According to r2SCAN, MgZnO2 (Pmc21) with W on 12.5% of the Zn sites (2.6×10²¹ cm⁻³) (ordered alloy, periodic array of neutral dopants, at the undoped r2SCAN lattice, site symmetry m, no spin-orbit coupling) (remark: not checked against measurements; the host is distorted throughout the cell; another form is close in energy, and other methods may prefer it; the valence band edge is ill-defined) has a mean energy of the lowest majority-spin W d level in the conduction band (above the valence band edge) of 4.27 eV, a bottom of the lowest majority-spin W d level in the conduction band (above the valence band edge) of 4.02 eV, a top of the lowest majority-spin W d level in the conduction band (above the valence band edge) of 4.53 eV, a filling of the lowest majority-spin W d level in the conduction band of 0.0 % and a share on W of the lowest majority-spin W d level in the conduction band of 57 %.